Sb₂Se₂Te (R3m), P substitutional on Sb (next to 3 Se and 3 Te), 1 out of 14
functional: r2SCAN+D3(BJ)
energy of substitution: 0.82 eV

(112̄0) intermetallic CoPd₃ surface (R3̄m), slab thickness = 8.1 Å
functional: GAM
net spin moment: 0.75 μB per atom

intermetallic Ca₃MgPd₈ (Cm), neutral interstitial C atom, 36-atom supercell, elemental reference states
functional: rev-vdW-DF2
remark: doubtful: it includes the strain energy of another functional's geometry
E_f: 2.23 eV

Mn2FeSn3 (Cmmm), Al substituting for Sn (site 1 of 2), 1 in 18
functional: MACE-MPA-0 (machine-learned potential)
energy of substitution: 0.28 eV

TlMnVCl₆ (thallium manganese vanadium chloride) (P312), (112̄0) face, slab thickness = 12.6 Å
functional: PBEsol
work function: 5.43 eV

PtTeSe₄ (P1̄), 2D form, N = 2 layers
functional: HSE06+D3(BJ)
ionization energy: 5.48 eV

CoO₈Cl₂ (R3̄), 2D form, layer number N = 1
functional: HSE06
calculated band-gap energy: 4.93 eV

TiNbZn4 (F-43m), neutral Nb vacancy, 24-atom cell
functional: vdW-DF3-opt2
near-Fermi-level density of states (DOS, window half-width ≈ 0.4 eV): 0.825 states/eV per atom

intermetallic La₂Cu₃Ga₆ (P6̄2m)
functional: PET-OMat-S (machine-learned potential)
elastic modulus C44: 32.29 GPa
VRH Poisson's ratio: 0.301
polycrystalline longitudinal sound velocity: 4.089 km/s
transverse acoustic velocity v_T in polycrystalline form: 2.181 km/s
θ_D from the mean sound velocity: 270.3 K

manganese mononitride (I4/mmm), O substitutional on N, 1 out of 16
functional: PBEsol
near-Fermi-level density of states (DOS, window half-width ≈ 0.4 eV): 0.564 states/eV per atom
spin polarisation in the vicinity of the Fermi level: 1.96 %
net magnetic moment of the simulation cell (spin only): 0.378 Bohr magnetons
maximum atom-resolved spin moment: 2.830 Bohr magnetons

(101) intermetallic V₄MoMn₅ surface (P4/mmm), slab thickness = 11.2 Å
functional: HISS
near-Fermi-level density of states (DOS, window half-width ≈ 0.2 eV): 0.314 states/eV per atom

intermetallic Na₁₀SrSn₁₂ (I4̄3m), neutral Na-on-Sn antisite defect, 46 atoms/cell
functional: PBEsol
net magnetic moment of the simulation cell (spin only): 0.966 Bohr magnetons